Crystal	Symmetry	Functional	CIE L*	CIELAB a*	b* (CIELAB color)	C* (CIELAB color)
orthorhombic Al<sub>3</sub>Ir<sub>2</sub>Ti	Pmc2<sub>1</sub>	DFT (r2SCAN)	75	1	0.00	1
tetragonal RuNi<sub>2</sub>U	P4/mmm	DFT (r2SCAN)	78	3	-6	7
beta-palladium hydride	-	DFT (r2SCAN)	77	2	11	12
ScTiRuRh	P4mm	DFT (r2SCAN)	76	1	-1	1